Simulation summary

## bismuth-doped Si3Ge (P-4m2) containing 1.9×10²⁰ cm⁻³ of substitutional Bi_Ge (1.56% of that sublattice), neutral dopants arranged periodically in an ordered alloy, fixed undoped r2SCAN cell, without spin-orbit interaction
TASK on r²SCAN geometries results
remark: the same calculation in HSE06 missed its lab check
computed change in the band gap on doping (between the host-like band edges): -0.081 eV

## gas-phase proton-transfer reaction ZrCl2I2 + HI → ZrClI3 + HCl
ωB97M-V//ωB97X-D3(BJ) results
remark: this method missed its lab check on activation energies
activation enthalpy at 298 K (from separated reactants, singlet path): 41.3 kJ/mol

## wurtzite zinc(II) oxide in P63mc, hexagonal, Re_Zn, charge +3, spin 1, about C3v symmetry, nucleus: O with 4 Zn at 1.90 to 2.00 Å, 4.36 Å from the atom with the most spin, mean of 6 alike
r²SCAN on HSE06 geometries results
quadrupole coupling eQVzz/h of ¹⁷O: -0.80 MHz
net spin on the atom (in its Voronoi cell): 0.004 electrons

## gas-phase ligand exchange Al(CH3CH(CH3)O)(CH3)2 + SiCl(CH3)3 → Al(CH3CH(CH3)O)(CH3)Cl + Si(CH3)4
r²SCAN-D4//ωB97X-D3(BJ) results
remark: not checked against measurements
activation enthalpy at 298 K (from separated reactants, singlet path): 78.7 kJ/mol

## SiH4 on Si-terminated NbSi2(10-12) with 7.8 preadsorbed CH3O per nm², slab area 1.53 × 10⁻¹⁴ cm² per cell
RPBE//rev-vdW-DF2 results
remark: the same calculation in rev-vdW-DF2 missed its lab check on clean surfaces; the surface itself rearranges; an adsorbed state may be short-lived; it may split as it lands
adsorption energy (negative if bound): 0.09 eV

## diamond cubic elemental silicon, C_Si-Co_i pair, lowest formation energy configuration for each q
HSE06 results
remark: the pair may not be bound
relaxation volume (charge +1, Fermi level at the valence band top): -19.4 Å³
relaxation volume (charge +1, Fermi level at the conduction band bottom): -22.2 Å³
slope of the formation energy with tensile biaxial strain in the (001) plane (charge +1, Fermi level at the valence band top, minimum over orientations): 145 meV/%
slope of the formation energy with tensile biaxial strain in the (001) plane (charge +1, Fermi level at the valence band top, maximum over orientations): 157 meV/%
slope of the formation energy with tensile strain under uniaxial stress along [110] (charge +1, Fermi level at the valence band top, minimum over orientations): 68 meV/%
slope of the formation energy with tensile strain under uniaxial stress along [110] (charge +1, Fermi level at the valence band top, maximum over orientations): 74 meV/%

## tetragonal Al3Ta (tantalum trialuminide) in I4/mmm, tetragonal, O_i-V_Ta pair, D0_22 structure
r2SCAN results
relaxation volume (256-site supercell): -0.9 Å³
distance from the defect atom to the nearest Al atom: 1.98 Å
distance from the O defect atom to the center of the vacant site: 1.59 Å
Bader charge of the O defect atom: -1.90 e

## hexagonal V2AlC (vanadium aluminium carbide) in P63/mmc, hexagonal, Li_i
optB86b-vdW on r²SCAN geometries results
remark: not checked against measurements
solution energy (against bulk Li): 2.58 eV